Calculated properties

formula  space group  case  functional  remark  formation energy [eV]
Cr3KS5  C2/m  neutral Vac_Cr center (site 4 of 4), 36-atom cell, from the pure elements  r2SCAN+rVV10  not the ground state  4.50
Sn2Te3  R-3m  neutral Vac_Te center (3-fold site), 35-atom cell, Sn-rich  r2SCAN+rVV10  -  0.70
TaNbMoAl9  Fmm2  neutral Al vacancy (next to 8 Al, 2 Mo and 2 Ta), 36-atom cell, from the pure elements  HSE06  doubtful: it includes the strain energy of another functional's geometry  1.15
OsBa2HO6  Cm  neutral Vac_O center (site 5 of 5), 30-atom cell, from the pure elements  r2SCAN  not the ground state; doubtful  2.10
Cd2Li2PSb  R3m  neutral Vac_Li center (4-fold site), 24-atom cell, from the pure elements  PBEsol  -  1.35
La2Cl5At  Pm  neutral Cl_At center, 32-atom cell, from the pure elements  r2SCAN+D3(BJ)-ATM  doubtful: it includes the strain energy of another functional's geometry  -1.31
ZnNi14Nb  P4/mmm  neutral Vac_Ni center (site 2 of 5), 32-atom cell, from the pure elements  r2SCAN  -  1.18
Al3GaIn2N6  Pm  neutral Vac_N center (site 2 of 6), 24-atom cell, from the pure elements  r2SCAN+D4  -  3.66
YNi4Ga6  P-6m2  neutral Ga vacancy (12-fold site), 33-atom cell, from the pure elements  r2SCAN  -  1.82
IrAsTe  Pmn21  neutral Vac_Ir center, 24-atom cell, from the pure elements  optB88-vdW  doubtful: it includes the strain energy of another functional's geometry  2.24
HgSb2  P-3m1  neutral O_i center, 27-atom cell, Sb-rich  r2SCAN  -  -0.96
TaNbAsP  Pc  neutral Nb-on-Ta antisite (site 2 of 2), 32-atom cell, from the pure elements  r2SCAN  -  -0.25